Computed values

- ordered AlIn0.5Ga0.5O3 (space group P-3m1), -0.8% biaxial strain parallel to (0001): GGA-PBE calculated bandgap energy 2.58 eV